DD-PBE0 on HSE06 geometries run on wurtzite AlN, Sc_Al–V_Al, charge -2, spin 1/2, about C1 symmetry, nucleus: Al with 4 N at 1.88 to 1.90 Å, 4.6 Å from the atom with the most spin (remark: the isotropic part lacks core polarization) finished: ²⁷Al Fermi contact coupling A_iso = 5.49 MHz, ²⁷Al anisotropic hyperfine constant b (A∥ = a + 2b) = 1.07 MHz
spin-polarized r²SCAN+rVV10 on geometries relaxed without spin run on polar Pca2_1 Hf₀.₅Zr₀.₅O₂(001) slab between the Ti faces of two TiN(111) electrodes shorted together, 8 cation planes thick, ordered alloy, rock-salt TiN strained to fit the film, abrupt single-domain model, polarization counted from cubic fluorite, polarized from bottom to top, with one added O atom between cation planes 4 and 5 from the bottom, one per 79 Å², neutral cell (remark: not checked against measurements; the added atom left the layer that it was put in; the film became distorted at an interface) finished: ΔE_f(added O), O₂ reference at 0 K, uncorrected = -4.93 eV
ωB97M-V/C-PCM//B3LYP-D4 run on aqueous oxidation of the Si-H bond of SiH-H on an edge of a ten-atom cage cut from silicon and capped with H, as on a (100) face (a cluster model of silicon) by H2SO5, microsolvated by 3 additional waters, 1 M etchant with its components preassociated, oxidation in a single step (remark: this method missed its lab check) finished: relative Gibbs energy of the pre-reactive complex (25 °C, separated reactants as zero) = 36.4 kJ mol⁻¹, free energy of the product complex with respect to the isolated reactants at 25 °C = -397.8 kJ mol⁻¹
hybrid DFT (HSE06) run on β-Ga₂O₃, N_O–Hᵢ, O site in a shell of 3 Ga, mean radius 1.87 Å, charge states +1 and 0 with net moments of 1 μB and 0 μB respectively, the 0 state being metastable (remark: one charge is never the lowest (negative U); such energies were too low in their lab check) finished: vertical emission energy for radiative electron capture at charge state +1 = 0.48 eV, E_abs for electron photoemission to the conduction band from q = 0 (vertical) = 2.69 eV
LAK on r²SCAN geometries run on In-Ga-Zn oxide (amorphous, 4:1:1 metal atomic ratio), O atom (bonded to 2 In and 2 Zn; 3.33 Å from the defect) at an O vacancy holding two H (charge +2; as one H on metal and a hydroxyl; the missing O was bonded to 4 In; nearest metals In at 2.1 Å, In at 2.3 Å, In at 2.5 Å, In at 2.6 Å and Ga at 3.3 Å) (remark: such values missed their lab check; a learned potential made the glass) finished: C_Q(¹⁷O) = -1.53 MHz
rev-vdW-DF2 run on step Ir(acac)(CO)₂* → Ir(CH₃C(O)CC(CH₃)O)(CO)₂* + H* on the (111) surface of iridium precovered with 5.0 C₂H₅ species per square nanometre, 1.61 nm² cell, acac: acetylacetonate (remark: the barrier may be too low, as DFT didn't follow the whole path; DFT didn't follow the whole path) finished: C–H distance in the transition state, breaking bond = 1.70 Å, ν_imag of the transition state (magnitude, slab frozen) = 673 cm-1, q_Bader(ads) at the TS = -0.49 e, zero-point energy contribution to the forward activation barrier = -0.19 eV
r²SCAN-D4//ωB97X-D3(BJ) run on product-side complex on the gas-phase silylation pathway from MoCl₄ + Si₂Cl₆ to Mo(SiCl₃)Cl₃ + SiCl₄, spin multiplicity 3 (remark: not checked against measurements) finished: relative enthalpy ΔH at 298 K (isolated reactants taken as zero) = -20.5 kJ mol⁻¹
r²SCAN ΔSCF on r²SCAN+rVV10 geometries run on pristine NiAl (110) facet, C atom (bonded to 3 H and C; 4.0 Å above the adsorbate-free surface's top heavy atom) of intact adsorbed iPrOH, θ = 1.08 nm⁻² (remark: not checked against measurements; the hole is probably overscreened in this small cell; a charge-transfer final state, so the main line may lie higher) finished: core-level C 1s binding-energy shift (relative to C bonded to 3 H and C in gaseous iPrOH, a mean over 2 such atoms, after adding the adsorbate-free surface's work function) = 0.20 eV, final-state (screening) part of the C 1s shift (relative to C bonded to 3 H and C in gaseous iPrOH, a mean over 2 such atoms, after adding the adsorbate-free surface's work function) = -1.47 eV
PBEsol on r²SCAN geometries run on Si₂N₂O, Si PKA, sinoite structure (c < b < a), 3 N and 1 O neighbours, 200-atom cell, 0 K, knock-on about 3° from [010], 31° from a bonded-neighbour direction, line of flight 0.9 Å from the N atom 1.5 Å ahead, one 51.4 eV recoil event (remark: not checked against measurements) finished: stored energy E_stored of the displacement damage after structural relaxation = 13.03 eV
PBE0-D3(BJ) on r²SCAN+rVV10 geometries run on As₂Se₃ glass, reaction Se-Se + H2O → Se-OH + H-Se of one molecule with one Se-Se bond, at one 2.46 Å bond picked for a low transition state, with the attacked Se bonded to 1 As and 1 Se, and the leaving Se to 1 As and 1 Se at an angle of 80° to the bond (remark: barely checked against measurements; a learned potential made the glass; probably about 0.2 eV too low, to judge by coupled cluster on molecules) finished: E(TS) − E(free molecule) − E(empty glass) = 1.22 eV, E_a (from the molecule's lowest state next to the bond) = 1.40 eV
LAK on r²SCAN geometries run on monoclinic β-Ga₂O₃ (C2/m) with 4.17% of the Ga atoms replaced by As (1.6×10²¹ cm⁻³), neutral dopant in a periodic supercell, site coordinated by 6 O, undoped r2SCAN lattice parameters, C_s site symmetry, without SOC (remark: not checked against measurements; another form is close in energy, and other methods may prefer it; the conduction band edge is ill-defined) finished: shift with doping of the lowest-lying state of the split conduction band minimum (CBM) = -1.740 eV, spectral weight (split conduction band edge, lowest level) = 25 %, dopant-induced shift of the second-lowest CBM sublevel = 0.389 eV, spectral weight of the second-lowest CBM-derived level = 74 %
DFT (r2SCAN) run on W-doped cubic SrTiO₃ (Pm-3m) with 3.7% of the Ti sites substituted (6.2×10²⁰ cm⁻³), neutral dopants on a regular lattice, r2SCAN cell of the dopant-free crystal, SOC off (remark: not checked against measurements) finished: E_F relative to the CB edge (undoped host, rigid bands, equal number of added electrons) = 0.166 eV, DOS(E_F) of the pristine host under equivalent rigid-band electron doping = 1.5e+22 per eV per cm³
DFT (r2SCAN) run on cubic HfN (Fm-3m, cubic), unsupported nanowire of diameter 0.43 nm with its axis along [111], made, periodic Hf₅N₅ cell of 10 atoms, current parallel to the wire, at 300 K (remark: not checked against measurements; magnetic here, unlike the bulk, perhaps spuriously; not relaxed again in its lowest spin state; gapped, so only thermal carriers conduct and the value is very unsure; another spin state competes; a lower magnetic state may have been missed) finished: ballistic Landauer conductance = 0.000 G₀, ballistic conductance per unit cross-sectional area = 0.000 ×10¹⁵ S/m², bulk-normalized ballistic conductance per area = 0.000, ratio of electrical conductivity to that of the bulk for a common constant relaxation time = 0.000
LC-ωPBE-D3(BJ)/SMD//B3LYP-D4 run on Si-O bond cleavage in Si(OH)₃-OH by HF in aqueous solution, associative pathway, 6 additional explicit waters, etchant concentration 1 mol/L (remark: this method missed its lab check; the change with temperature is unreliable) finished: common logarithm of the transition-state theory (TST) rate per bond per second in 1 molar etchant at 80 °C = 1.9
LAK on r²SCAN geometries run on amorphous In-Zn mixed oxide with a molar In-to-Zn ratio of 2:1, O atom (bonded to 2 In and 1 Zn at 1.88 to 2.07 Å), no defects, quench #4 (remark: such values missed their lab check; a learned potential made the glass) finished: C_Q(¹⁷O) = 4.84 MHz
LAK on r²SCAN geometries run on In-Ga-Zn oxide (amorphous, 2:1:3 metal atomic ratio), O atom (bonded to 2 In and 2 Zn; 3.74 Å from the defect) at an O vacancy with one H 2.2 Å away (charge -1; as H on metal; the missing O was bonded to 1 Ga and 2 Zn; the metals nearest to the vacant site are In at 1.6 Å, In at 1.8 Å, Ga at 2.5 Å, Zn at 2.6 Å and Zn at 3.2 Å) (remark: such values missed their lab check; a learned potential made the glass; the structure isn't a minimum in HSE06; metals trap two of the electrons, and in HSE06 such forms are almost never as stable as charge +1; includes a lasting rearrangement of the glass) finished: C_Q(¹⁷O) = 3.38 MHz
transition-state theory on PBEsol with r²SCAN+rVV10's prefactor run on adsorbed In monomer on ML 1T-SnS₂ (remark: the same calculation in r2SCAN+rVV10 missed its lab check on barriers) finished: per-path rate constant for hopping in the lowest-barrier direction at 25 °C = 3.7e+09 s⁻¹, per-path rate constant for hopping in the lowest-barrier direction at 100 °C = 1.2e+10 s⁻¹, per-path rate constant for hopping in the lowest-barrier direction at 250 °C = 4.4e+10 s⁻¹
HSE06 on r²SCAN+rVV10 geometries run on WSe₂ multilayer (6 layers, AbA/BcB/AbA/BcB/CaC/BcB stacking, bottom to top), stacking written from the bottom layer up, anion sites capitalized (remark: not checked against measurements) finished: fraction of the VBM probability density in layer 6 from the bottom = 8 %, E_C − E_vac,top at 0.56 of the Γ→K path = -3.620 eV, fraction of the CBM state localized on layer 1 from the bottom = 8 %, fraction of the CBM state localized on layer 2 from the bottom = 21 %, fraction of the CBM state localized on layer 3 from the bottom = 36 %, fraction of the CBM state localized on layer 4 from the bottom = 23 %
RPBE//rev-vdW-DF2 run on CH₂CHCHCH₂ on O-precovered Rh(211) (5.6 O/nm²), 1.07 nm² surface supercell (remark: the same calculation in rev-vdW-DF2 missed its lab check on clean surfaces; the layer rearranges into a higher form than its reference, and a lower one may exist; the search may have missed a lower arrangement of the layer) finished: adsorbate binding energy (negative = attractive) = -0.97 eV, adsorption energy difference from the bare surface (positive if weaker) = 0.77 eV
r²SCAN molecular dynamics run on Si(111) fully capped with H on top Si sites, 5.2 nm⁻² of which have been exchanged for Cl, one impact of a neutral 25 eV Ar atom, normal incidence, aimed 0.1 Å from the highest Si atom, on a line passing 0.10 Å from an H 1.5 Å above the top and 0.10 Å from an Si at the top, slab at 0 K, depths below the host's highest atom, negative above it (remark: one trajectory, not a mean) finished: potential energy gain after 349.8 fs = 11.24 eV
r²SCAN+rVV10 with PBEsol's Born charges and ε∞ run on anatase cell of 16 TiO₂ units with 1 Be and 1 W occupying Ti positions, lowest-energy configuration found, relaxed to zero stress, space group P1, parent anatase axes with a ≤ b, single domain at 0 K and constant strain (remark: this method missed its lab check; the cell is polar, so this may be a frozen ferroelectric's response) finished: average static dielectric constant = 44.0, static dielectric tensor component ε_aa = 52.2, total (electronic + ionic) dielectric constant along b = 54.8, static dielectric constant along c = 24.9
DFT (PBEsol) run on La,Sc-codoped polar orthorhombic (Pca2_1) ZrO₂ with La on 3.12% and Sc on 3.12% of the cation sites and compensating vacancies on 1.56% of the O sites, fully relaxed, one Zr₃₀LaScO₆₃ special quasirandom structure (SQS), single-domain, x_1 along the long axis and x_3 along P, with P referenced to fluorite (remark: not checked against measurements) finished: piezoelectric charge constant d33 = -2.6 pm/V, piezoelectric charge constant d31 = -1.7 pm/V, piezoelectric charge constant d32 = -3.9 pm/V, piezoelectric charge constant d15 = -3.1 pm/V, piezoelectric charge constant d24 = 9.0 pm/V, substrate-clamped piezoelectric response d33,f along c = -4.40 pm/V
hybrid DFT (HSE06) run on 4H-SiC (P63mc), vanadium (V, which isn't a vacancy) on Si's site next to interstitial H, on the quasi-cubic site of Si, net spin 1 μB at charge -1 and 2 μB at charge -2 finished: (1-/2-) CTL above the VBM = 2.49 eV, (1-/2-) CTL below the CBM = 0.65 eV
PBEsol on HSE06 geometries run on low quartz (SiO₂), Hf_Si–S_O, charge +1, spin 1/2, about C1 symmetry, nucleus: Hf with 5 O at 1.89 to 2.54 Å and 1 S at 2.74 Å, part of the defect, 2.74 Å from the atom with the most spin finished: spin density integrated over the atom's Voronoi cell = -0.009 electrons
hybrid DFT (HSE06) run on monoclinic HfO₂, C_O–V_O, at O sites with 4 Hf neighbors (average 2.20 Å) and 3 Hf neighbors (average 2.08 Å), spin moment 0 μB in the +2 charge state and 1 μB in the +1 charge state, with the +2 charge state in a metastable structure (remark: one charge is never the lowest (negative U); a lower electronic state was found; the carrier changes its orbital on the way; one vibration describes it poorly; from an extrapolated curve; such barriers missed their lab check, and real ones can be far lower) finished: height of the crossing point above the initial-state minimum in the configuration coordinate diagram, electron capture at q = +2 = 0.00 eV
RPBE on r²SCAN geometries run on tetragonal Al₃Ti (I4/mmm, tetragonal), Nb_Ti defect, chemical potentials bounded by the elemental phases or spontaneous vacancy formation, competing compounds not considered (remark: not checked against measurements) finished: solution energy of Nb under Ti-rich conditions, relative to bulk Nb = -0.13 eV, solution energy of Nb under Al-rich conditions, relative to bulk Nb = -1.68 eV
r²SCAN-D4//ωB97X-D3(BJ) run on the gas-phase protolysis Zn(C2H5)(OH) + H2O → Zn(OH)2 + C2H6 (remark: the same calculation in ωB97M-V missed its lab check on activation energies) finished: ΔH‡(298 K) relative to separated reactants on the singlet surface = 69.4 kJ mol⁻¹
HISS run on Cl on O's site in amorphous InGaZnO4, at an O site originally bonded to Ga at 1.89 Å, Ga at 1.89 Å, In at 2.20 Å (remark: a learned potential made the glass; not checked against measurements; one site in one model) finished: Fermi level, counted upwards from the conduction band minimum, at which the ion takes two electrons and parts into a neutral O vacancy and a distant ion (charge +1) = -0.03 eV
TASK run on interstitial oxygen near the interface of SiO₂ with Si₀.₅Ge₀.₅(001) pseudomorphically strained to Si, distance to interface 1 = 0.3 Å, in a-SiO₂, CN(Si) = 2 at q = 0, CN(Si) = 2 at q = -2 (remark: one site in one model; a metastable level in HSE06; its rebonding leaves an atom further out short of a bond; the same calculation in HSE06 missed its lab check) finished: thermodynamic charge transition level ε(-1/-2) referenced to the Si₀.₅Ge₀.₅ valence band maximum = 0.57 eV
optB88-vdW//rev-vdW-DF2 run on reaction Ni(CO)* → Ni* + CO* on Ni-terminated δ-Ni2Si(100) (axes b < a < c) precovered with 15.3 Si per nm², 1.05 nm² surface supercell (remark: the same calculation in rev-vdW-DF2 missed its lab check on clean surfaces' barriers; the barrier may be far too high, as the path may not begin at the reactant's lowest pose) finished: forward activation barrier from the adsorbed reactant = 1.02 eV, change in transition-state energy from the clean surface, with both energies relative to the gas = 0.52 eV
HSE06 on r²SCAN geometries run on amorphous Ga-Zn mixed oxide with a molar Ga-to-Zn ratio of 1:2, Ga atom (bonded to 4 O; 3.74 Å from the defect) at interstitial H (charge -1; as H on metal; nearest metals Zn at 1.7 Å, Ga at 1.8 Å, Ga at 2.7 Å, Zn at 2.8 Å and Zn at 3.0 Å) (remark: such values missed their lab check; a learned potential made the glass; usually not the lowest form at this charge; includes a lasting rearrangement of the glass; the sign means little, as η is near 1) finished: ⁷¹Ga quadrupolar coupling constant C_Q = 14.8 MHz
r²SCAN on r²SCAN+rVV10 geometries run on clean Mo(110), C atom (bonded to 3 H and C; one of 8 alike) of intact adsorbed Ta(NtBu)(NEt2)3, θ = 0.65 nm⁻² finished: ground-state q_Bader(C) = 0.06 e, max–min spread in initial-state C 1s chemical shifts among like atoms = 0.60 eV